PBEsol ΔSCF on r2SCAN+rVV10 geometries run on clean amorphous InGaZnO4 surface, Cl atom (in a molecule with no bond to the surface; bonded to 2 F) of intact adsorbed ClF3, 0.86 nm⁻² coverage (remark: its lab check passed, but had no case like this; one small patch, and a learned potential made the glass; partly dissociated, with a bond stretched by over 18%; at best metastable, as a reacted form is lower; less sure, as electrons probably drifted into a level that the hole pulls down; a charge-transfer final state, so the main line may lie higher) finished: core-level Cl 2p3/2 binding energy (from the vacuum level of the adsorbate-free surface, calibrated to one measured line) = 209.25 eV
ωB97M-V//ωB97X-D3(BJ) run on gas-phase dissociation SeMe(NCO) → SeMe + NCO (remark: not checked against measurements) finished: bond dissociation energy at 0 K = 2.56 eV
HISS run on c-Si, Mg_Si, net magnetization 2 μB (q = 0), 1 μB (q = -1) (remark: the spin is unsure; such values missed their lab check) finished: relaxation energy (charge 0, from the geometry of charge -1) = 0.17 eV, Huang Rhys factor (charge 0, from the geometry of charge -1) = 6.4, effective phonon energy (charge 0, along the 0/-1 configuration coordinate) = 26 meV, relaxation energy (charge -1, from the geometry of charge 0) = 0.17 eV, Huang Rhys factor (charge -1, from the geometry of charge 0) = 5.8, effective phonon energy (charge -1, along the 0/-1 configuration coordinate) = 29 meV
HSE06 on r2SCAN+rVV10 geometries run on GaN, layered hexagonal, buckling suppressed by constraint, cation-site dopants Ca (12.5%) and Zr (12.5%), fully relaxed, single Ga36Ca6Zr6N48 SQS (remark: not checked against measurements) finished: energy relative to the wurtzite phase = 283.9 meV per formula unit
optB88-vdW//rev-vdW-DF2 run on CHC(ads) → C2(ads) + H(ads) on Si-terminated C54-phase TiSi2(111) (remark: not checked against measurements) finished: reaction energy (each species adsorbed separately) = 0.41 eV
DD-PBE0 on HSE06 geometries run on wurtzite AlN (P63mc), Al_i, charge +2, spin 1/2, about C3v symmetry, nucleus: N with 5 Al at 1.83 to 2.21 Å, 1.83 Å from the atom with the most spin, mean of 3 alike (remark: this charge is never the stable one) finished: isotropic ¹⁴N hyperfine coupling a = 16.7 MHz, axial ¹⁴N hyperfine coupling b (A∥ = a + 2b) = 1.61 MHz, quadrupole coupling eQVzz/h of ¹⁴N = -0.09 MHz, net spin on the atom (in its Voronoi cell) = 0.034 electrons
optB86b-vdW run on AbBcA BaCcB → AbBcA CbAaC sliding pathway of bilayer α-In2Se3 with its four-coordinate sides on the outside, stacking written from the bottom layer up, anion sites capitalized (remark: not checked against measurements; a layer's own planes slip at some shifts, so it may keep its form only by symmetry; sensitive to the choice of valence shells) finished: interlayer binding energy = 20.17 meV/Å², peak interlayer shear stress = 367 MPa
PBE0-D3(BJ) run on gas-phase reaction NbH(OEt)4 → Nb(OEt)3 + EtOH (remark: not checked against measurements; the saddle lies below the separated products) finished: activation enthalpy at 298 K (one step) = 197.5 kJ/mol, activation entropy at 298 K and 1 bar (one step) = 10 J/(mol K)
r2SCAN meta-GGA run on amorphous oxide with a metal composition of In:Ga:Zn = 5:1:6, Zn atom (neighbours O at 1.91, 1.94, 1.96 and 2.37 Å; nearest metal Zn at 2.72 Å; 3.84 Å from the defect) at an O vacancy holding one H (charge 0; as H on metal; the missing O was bonded to 3 In and 1 Zn; nearest metals Zn at 1.9 Å, In at 2.5 Å, Zn at 2.6 Å, In at 2.6 Å and In at 2.8 Å) (remark: not checked against measurements; a learned potential made the glass; the structure isn't a minimum in HSE06; it may ionize in a larger cell; the isotropic part lacks core polarization; this form is never the stable one in HSE06) finished: isotropic ⁶⁷Zn hyperfine coupling = 109 MHz, principal ⁶⁷Zn hyperfine value (smallest in size) = 104 MHz, principal ⁶⁷Zn hyperfine value (middle in size) = 106 MHz, principal ⁶⁷Zn hyperfine value (largest in size) = 117 MHz
r2SCAN+rVV10 run on a-HfO2 functionalized with OH at 6.7 groups/nm², C atom (bonded to 3 H and C; one of 2 alike) of intact adsorbed acetylacetone (enol), 0.84 nm⁻² coverage (remark: one small patch, and a learned potential made the glass) finished: shortest bond length C-H = 1.09 Å, longest bond length C-H = 1.10 Å, bond length C-C = 1.49 Å, height above the adsorbate-free surface's top heavy atom = -0.4 Å
ωB97X-D3(BJ) run on gaseous SnCl3(NHtBu), name: (tert-butylamido)trichlorotin finished: Sn-Cl distance (center to ligand) = 2.293 Å, Sn-N distance = 1.976 Å, smallest Cl-Sn-Cl angle = 105 degrees, largest Cl-Sn-Cl angle = 108 degrees, smallest Cl-Sn-N angle = 106 degrees, largest Cl-Sn-N angle = 117 degrees
ωB97M-V//ωB97X-D3(BJ) run on TeS⁻ + S dissociation channel of electron attachment to an isolated TeS2 molecule (remark: not checked against measurements) finished: thermochemical threshold energy at 0 K = 0.38 eV
r2SCAN+rVV10 run on low-cristobalite SiO2(101) with 4.9 single silanol groups per square nanometre, reaction O-Hf(C5H5)(NMe2)2* + MeOH → O-Hf(C5H5)(NMe2)(OMe)* + HNMe2 (co-reactant's ligand exchange; following O-H* + HfCp(NMe2)3 → O-Hf(C5H5)(NMe2)2* + HNMe2; the grafted Hf is bonded to one O of the surface), surface cell area 1.63 nm² (remark: the saddle covers only part of the step) finished: lower bound on the transition state's imaginary frequency = 550 cm-1
B2GP-PLYP-D3(BJ)//ωB97X-D3(BJ) run on gas-phase dissociative electron attachment e⁻ + TiMeCl → TiCl + CH3⁻ (remark: not checked against measurements) finished: thermochemical threshold energy at 0 K = 2.75 eV
r2SCAN meta-GGA run on wurtzite GaN (P63mc), V_Ga-H_i pair, net magnetization 2 μB (q = 0), 1 μB (q = -1) (remark: the spin is unsure) finished: mass-weighted displacement ΔQ between the charge states (0/-1) = 1.54 amu^½ Å, largest displacement of an atom between the charge states (0/-1) = 0.08 Å
HSE06//r2SCAN+rVV10 run on HCl-covered InP(110) (6.1 HCl/nm², initially bare), surface unit cell of 1.47 nm² (remark: a rebuilt layer, which a real surface needn't reach; r2SCAN+rVV10 missed its lab check on level shifts) finished: shift of the vacuum level from the unmodified surface (against the potential deep in the slab) = 0.93 eV
transition-state theory on optB88-vdW//r2SCAN+rVV10 run on Cu2O(100) with 5.6 bridging OH per nm² (a model of copper's native oxide), reaction [C2H5O]* + Ru(tmm)(CO)3 → [C2H5O]Ru(tmm)(CO)2* + CO (Ru(tmm)(CO)3 = tricarbonyl(trimethylenemethane)ruthenium) at a full inhibitor layer of ethanol (bound by EtOH + OH* → C2H5O* + H2O; 5.6 per nm²), less one molecule per cell,, 1.43 nm² cell, gas at 10 Pa (remark: not checked against measurements; a higher saddle may lie on the way; a surface atom is drawn up, over an unknown barrier; an unconfirmed saddle; with estimated vibrations) finished: log10 of the net rate per site in s⁻¹, ignoring competing reactions (150 °C) = -30.2, log10 of the net rate per site in s⁻¹, ignoring competing reactions (250 °C) = -24.1, log10 of the net rate per site in s⁻¹, ignoring competing reactions (350 °C) = -19.9
ωB97M-V/C-PCM//B3LYP-D4 run on aqueous reaction with reactants SiH(OH)(CH3)(SiH3) and H2O2 and products Si(OH)2(CH3)(SiH3) and H2O, purely implicit solvation in pure water, undissociated molecules at 1 M (remark: checked against only a few measurements) finished: Gibbs energy of reaction at 25 °C = -438.8 kJ/mol
r2SCAN+rVV10//rev-vdW-DF2 run on the reaction Al(N(CH3)2)3* + TaBr5* → Al(N(CH3)2)3Br* + TaBr4* on Al-terminated Al3Ta(110) (remark: this method puts whole depositions too far uphill) finished: reaction energy (each species adsorbed separately) = -0.59 eV
transition-state theory on RPBE//r2SCAN+rVV10 run on (0001) surface of rhenium carrying 1.0 Cl per nm² on the terrace, etch step *ReCl3 + *Cl → ReCl4(g) (the Re is an adatom, and takes Cl from the terrace), surface unit cell of 1.05 nm² (remark: not checked against measurements; a higher saddle may lie on the way; the products lie above the transition state) finished: log10 of the rate constant of crossing the barrier in s⁻¹ (25 °C) = 0.3, log10 of the rate constant of crossing the barrier in s⁻¹ (250 °C) = 5.7, log10 of the rate constant of crossing the barrier in s⁻¹ (600 °C) = 8.7
HSE06 (partly with r2SCAN force constants) + T-matrix and Boltzmann transport run on 4H-SiC, N_C, polytype 4H, site C_h, q = +1, N_def = 1E20 cm^-3, carrier scattering excluded (remark: the same calculation in r2SCAN missed its lab check on dopants that give free carriers) finished: mean phonon-defect scattering rate from the mass change alone (2 THz) = 0.00035 ns⁻¹, mean phonon-defect scattering rate from the mass change alone (3 THz) = 0.0018 ns⁻¹, mean phonon-defect scattering rate from the mass change alone (4 THz) = 0.0058 ns⁻¹, mean phonon-defect scattering rate from the mass change alone (6 THz) = 0.032 ns⁻¹, mean phonon-defect scattering rate from the mass change alone (8 THz) = 0.17 ns⁻¹, mean phonon-defect scattering rate from the mass change alone (12 THz) = 0.21 ns⁻¹
RPBE//rev-vdW-DF2 run on Ru–CH3CH bond cleavage in adsorbed Ru(CH3CH), giving Ru* + CH3CH*, on Ru(10-11) (remark: this method puts whole depositions too far uphill) finished: reaction energy (each species adsorbed separately) = -0.27 eV
r2SCAN+rVV10 run on Ti(OiPr)4 adsorbed on bare β-Ga2O3(010), adsorbed as the whole molecule, 0.49 per square nanometre (remark: not checked against measurements; the surface is metastable, as it has a lower form) finished: adsorption energy (negative if bound) = -4.93 eV
DFT (PBEsol) run on polar orthorhombic ZrO2 (space group 29) with cation-site Pr at 6.25% and compensating O vacancies on 1.56% of the O sublattice, fully relaxed (zero stress), one Zr30Pr2O63 SQS realization, single ferroelectric domain, Voigt axes 1 ∥ long lattice vector and 3 ∥ P counted from fluorite (remark: not checked against measurements) finished: piezoelectric constant d33 = -3.0 pm/V, piezoelectric constant d31 = -1.9 pm/V, piezoelectric constant d32 = -3.4 pm/V, piezoelectric constant d15 = -3.5 pm/V, piezoelectric constant d24 = 9.8 pm/V, piezoelectric constant d33,f of a clamped film (along c) = -4.81 pm/V